First-principles data

compound; symmetry; system; functional; result
B3BiO6; Pca2_1; spin-paired calculation; r²SCAN; E_form -2.3 eV/atom
CuGe2IrTi2; I-42d; -; r²SCAN; volume per atom 16 A^3/atom
Ta2Co2CuGe; Cmcm; element: Ge; a learned potential, harmonic, on a structure that the potential relaxed and DFT didn't; "frequency of the softest zone-centre optic mode with a machine-learning interatomic potential (negative when imaginary) 69 cm⁻¹; highest zone-centre mode wavenumber from an ML force field neglecting LO/TO splitting 374 cm⁻¹; MLIP-predicted frequency of the softest cell-doubling mode (negative for an unstable mode) 50 cm⁻¹; MLIP minimum phonon frequency ω_min (negative if imaginary, otherwise 0) 0 cm⁻¹; highest phonon frequency from a machine-learned interatomic potential 374 cm⁻¹; mean phonon frequency ⟨ω⟩ (MLIP) 173 cm⁻¹"
1T-CS2Ta2; -; -; r²SCAN; "plasma energy (minimum over polarisation directions) 1.08 eV; ω_p,mid/ω_p,max (principal values) 1; integrated solar absorptance A_sol of an optically flat surface 50 %; luminous transmittance in daylight (10 nm film) 57 %; plasmonic quality factor −ε_1/ε_2 at 633 nm 0.00; reflectance (633 nm) 26 %"
SbScSe3; R3m; -; G₀W₀@r²SCAN, with spin-orbit coupling where it matters, at 300 K; DOS mass of holes m_dh from G0W0 quasiparticle bands 0.73 m0
Rb8In27Sb19; C2; -; r²SCAN+rVV10; "density 5.43 g/cm^3; formation energy with respect to competing phases 13 meV per atom; energy of cohesion 2.73 eV/atom; DOS at the Fermi level 0.05 per eV per atom"
AgI; F-43m; gap: HSE06; Meep, on r²SCAN with the gap of HSE06; "mask's best-focus shift between two pitches 13.7 nm; contrast of the reticle's dense line/space pattern 99.8 %"
BCoO3; R-3c; -; r²SCAN+U; volume per atom 8 A^3/atom
TiNbO4; C2/m; -; r²SCAN+U; calculated energy gap 0.1 eV
Nb2OZr; P4/nmm; spin-orbit: if heavy; anisotropic Eliashberg theory in r²SCAN; superconducting transition temperature from anisotropic Eliashberg theory in r2SCAN, including any correction for spin-orbit coupling 19.3 K
(110) MoSi3Tc4 surface; C2/m; -; r²SCAN; E_surf 2.1 J/m²
SrIn4O6; Cmcm; -; r²SCAN; E_form -1.7 eV/atom
Ba2Ir2KLiO9; P6_3/mmc; -; HSE06; "HSE06 frequency of the strongest IR mode 721 cm⁻¹; integrated molar absorption coefficient of the strongest IR line at the HSE06 level 1910 km/mol per formula unit; volume-normalised total infrared band strength at the HSE06 level 46.51 km/mol per Å³; fraction of the total IR intensity in the strongest line (HSE06) 20 %; highest zone-centre vibrational wavenumber from HSE06, excluding the LO shift 807 cm⁻¹"
CsMg4P3; P4/mmm; temperature: 300; Boltzmann equation in PET-MAD, on a structure that the potential relaxed and DFT didn't; "direction-averaged lattice thermal conductivity at room temperature from the phonon BTE with a machine-learning interatomic potential 3.79 W/mK; mean phonon thermal conductivity κ_ph at room temperature for isotopically pure material (Boltzmann transport, machine-learned force field) 3.86 W/mK; average phonon linewidth-to-frequency ratio at room temperature from the Boltzmann transport equation with a machine-learned interatomic potential 1.71 %; relative coherence contribution to the lattice thermal conductivity at room temperature (BTE, machine-learned potential) 3.20 %; relative contribution of four-phonon processes to the scattering of heat-carrying modes at room temperature, from the Boltzmann transport equation with a machine-learned potential 10.1 %; phonon mean free path at 50% cumulative lattice thermal conductivity at room temperature (BTE, machine-learning potential) 15.5 nm"
C2KN7Na4; C2/m; -; r²SCAN, of the electrons alone, at long wavelengths; "birefringence δ 0.126; refraction index 1.643"
AcAs; Fm-3m; temperature: 300, mass of: As, mass: 31.0; Boltzmann equation in r²SCAN, with As's mass set to 31; "share of κ_lat due to interband phonon tunnelling at room temperature (r2SCAN, Boltzmann equation, mass substitution on one element) 0.00 %; 4-phonon to total scattering rate ratio τ_4ph⁻¹/τ_tot⁻¹ for heat-carrying modes with one element's mass rescaled (phonon BTE, r2SCAN, 300 K) 13.0 %; Λ_50 at room temperature (phonon BTE, r2SCAN, mass of one element changed) 106.5 nm; κ_ph,a (300 K, r2SCAN BTE, modified mass for one atomic species) 11.81 W/mK; b-axis lattice thermal conductivity at room temperature (BTE, r2SCAN) with the atomic mass of one element changed 11.81 W/mK; phonon thermal conductivity in the c direction at room temperature from the BTE with r2SCAN force constants and one element assigned a different mass 11.81 W/mK"
(112) B2GeMo4V surface; I4/mcm; -; r²SCAN; E_surf 2.9 J/m²
HgMg2Te3; P3m1; -; r²SCAN+rVV10; volume per atom 34 A^3/atom
B10N2Ti7; R-3m; -; r²SCAN; volume per atom 9 A^3/atom
(21-31) Ca2Cu9Zn8 surface; R-3m; -; r²SCAN; E_surf 1.3 J/m²
Re2Al; I4/mmm; -; r²SCAN; "shear modulus μ 154 GPa; Young's modulus (Y) 390 GPa"
BiCuOS; P4/nmm; -; r²SCAN+rVV10; "density 8.42 g/cm^3; formation energy with respect to competing phases -32 meV per atom; energy of cohesion 3.96 eV/atom"
BeNO2P; P2_1; -; HSE06; calculated energy gap 7.8 eV
Cl6KV; I-4; -; DD-RSH-CAM; calculated energy gap 3.2 eV